First-principles data

We ran PBEsol on r2SCAN geometries on Cu migration by the vacancy mechanism in RhAl (Pm-3m) (on Rh's site, paired with a vacancy of Rh) (remark: not checked against measurements) and found that its vacancy–solute binding energy, positive for attraction is 0.07 eV.
We ran PBEsol on r2SCAN geometries on Sb diffusion by exchange with a vacancy in OsAl (Pm-3m) (Os-site substitutional–vacancy pair, vacancy also on the Os site) (remark: not checked against measurements) and found that its vacancy–solute binding energy, positive for attraction is 0.28 eV.
We ran optB86b-vdW on r2SCAN geometries on Na diffusion by exchange with a vacancy in tantalum heminitride (P-31m) (Ta-site substitutional–vacancy pair, vacancy also on the Ta site) (remark: not checked against measurements) and found that its vacancy–solute binding energy, positive for attraction is 0.31 eV.
We ran RPBE on r2SCAN geometries on Zn diffusion by exchange with a vacancy in Ti2AlC (P63/mmc) (Al-site substitutional–vacancy pair, vacancy also on the Al site) (remark: not checked against measurements) and found that its vacancy–solute binding energy, positive for attraction is 0.07 eV.
We ran r2SCAN on Os diffusion by exchange with a vacancy in nickel monosilicide (Pnma) (at a Ni lattice site with a paired Ni vacancy, cell axes ordered b < a < c) (remark: not checked against measurements) and found that its vacancy–solute binding energy, positive for attraction is 0.16 eV.
We ran optB86b-vdW on r2SCAN geometries on La diffusion by exchange with a vacancy in titanium monosilicide (Pnma) (on the Si site, paired with a V_Si, axes b < c < a) (remark: not checked against measurements; the host rearranges differently round the pair and the lone vacancy; in the lowest pair an atom of Ti has filled the Si vacancy and left its own site empty) and found that its vacancy–solute binding energy, positive for attraction is 2.16 eV.
When Ge migration by the vacancy mechanism in ZrSi2 (Cmcm) (on Si's site, paired with a vacancy of Si, axes c < a < b) is calculated with optB86b-vdW on r2SCAN geometries (remark: not checked against measurements), the vacancy–solute binding energy, positive for attraction is 0.09 eV.
We ran optB86b-vdW on r2SCAN geometries on Ni diffusion by exchange with a vacancy in niobium trialuminide (I4/mmm) (Al-site substitutional–vacancy pair, vacancy also on the Al site) (remark: not checked against measurements) and found that its vacancy–solute binding energy, positive for attraction is -0.21 eV.
We ran RPBE on r2SCAN geometries on Co diffusion by exchange with a vacancy in rhodium monosilicide (Pnma) (at a Si lattice site with a paired Si vacancy, cell axes ordered b < a < c) (remark: not checked against measurements) and found that its vacancy–solute binding energy, positive for attraction is 0.16 eV.
When Au diffusion by exchange with a vacancy in hafnium(IV) carbide (Fm-3m) (C-site substitutional–vacancy pair, vacancy also on the C site) is calculated with optB86b-vdW on r2SCAN geometries (remark: not checked against measurements), the vacancy–solute binding energy, positive for attraction is 0.16 eV.
We ran RPBE on r2SCAN geometries on Ca diffusion by exchange with a vacancy in molybdenum monocarbide (P-6m2) (Mo-site substitutional–vacancy pair, vacancy also on the Mo site) (remark: not checked against measurements; the host rearranges differently round the pair and the lone vacancy) and found that its vacancy–solute binding energy, positive for attraction is 1.58 eV.
We ran PBEsol on r2SCAN geometries on Rh diffusion by exchange with a vacancy in iridium monosilicide (Pnma) (at an Ir lattice site with a paired Ir vacancy, cell axes ordered b < a < c) (remark: not checked against measurements) and found that its vacancy–solute binding energy, positive for attraction is 0.01 eV.
We ran r2SCAN on W diffusion by exchange with a vacancy in vanadium aluminium carbide (P63/mmc) (Al-site substitutional–vacancy pair, vacancy also on the Al site) (remark: not checked against measurements) and found that its vacancy–solute binding energy, positive for attraction is -0.01 eV.
We ran PBEsol on r2SCAN geometries on Fe migration by the vacancy mechanism in Ti3SiC2 (P63/mmc) (on Si's site, paired with a vacancy of Si) (remark: not checked against measurements) and found that its vacancy–solute binding energy, positive for attraction is 0.02 eV.
We ran optB86b-vdW on r2SCAN geometries on In diffusion by exchange with a vacancy in Ni2Al3 (P-3m1) (Al-site substitutional–vacancy pair, vacancy also on the Al site) (remark: not checked against measurements; the host rearranges differently round the pair and the lone vacancy; in the lowest pair an atom of Ni has filled the Al vacancy and left its own site empty) and found that its vacancy–solute binding energy, positive for attraction is 0.51 eV.